DFT results

compound, symmetry, system, functional, remark, result
alpha-quartz SiO₂, -, "complex of a Mg atom occupying a Si lattice site and a Mg atom occupying a Si lattice site, charge -2, atom: Mg with 5 O at 1.85 to 2.26 Å, part of the defect", r2SCAN ΔSCF, "such values missed their lab check, which had only other elements; the frozen core may make Mg's shifts 10 to 20% too large", "Mg 2p core-level binding energy shift relative to substitutional Mg on the Si site in charge state -2 1.75 eV; initial-state term of ΔEB(Mg 2p) (reference: Mg on the Si site, defect charge -2) 1.74 eV; final-state relaxation contribution to the Mg 2p BE shift (reference: Mg on the Si sublattice at charge -2) 0.01 eV"
hexagonal GaN, -, "complex of interstitial H and a Mg atom occupying a Ga lattice site, charge 0, atom: Mg with 4 N at 2.02 to 2.16 Å, part of the defect", HSE06 ΔSCF on r2SCAN geometries, "such values missed their lab check, which had only other elements; the frozen core may make Mg's shifts 10 to 20% too large", Mg 2p core-level binding energy shift relative to substitutional Mg on the Ga site in charge state -1 1.26 eV
B1 MgO, -, "complex of a vacancy on the O sublattice and a N atom occupying an O lattice site, charge +1, atom: Mg with 4 O at 1.98 to 2.13 Å and 1 N at 2.03 Å, 2.0 Å from the defect", HSE06 ΔSCF on r2SCAN geometries, "such values missed their lab check, which had only other elements; the frozen core may make Mg's shifts 10 to 20% too large", Mg 2p core-level shift relative to the perfect crystal -0.04 eV
4H-SiC, P63mc, "Mg on Si's site next to interstitial C, 4H polytype, charge 0, on the Si site with 4 C at 1.88 to 1.89 Å and the C site with 4 Si at 1.88 to 1.90 Å, atom: Mg with 5 C at 2.03 to 2.26 Å, part of the defect", PBEsol ΔSCF on r2SCAN geometries, "such values missed their lab check, which had only other elements; the frozen core may make Mg's shifts 10 to 20% too large", Mg 2p core-level binding energy shift relative to substitutional Mg on the Si site in charge state -2 1.33 eV